Calculated properties

crystal	system	functional	remark	ω_harm [cm⁻¹]	vibrational wavenumber in the harmonic approximation with hydrogen exchanged for deuterium [cm⁻¹]
α-cristobalite SiO2(101) with 4.9 single silanols per nm²	band of the O-H stretch of hydrogen-bonded OH bonded to Si (the higher in wavenumber of 2 such; one mode per cell) at the reacting site after the step O-HfCl3* + HCOOH → O-HfCl2(O2CH)* + HCl (earlier: HfCl4 binds at O-H and loses Cl as HCl), 1.6 nm² cell	r2SCAN+rVV10	such values missed their lab check in r2SCAN+rVV10; the product may have lower forms	3693	2690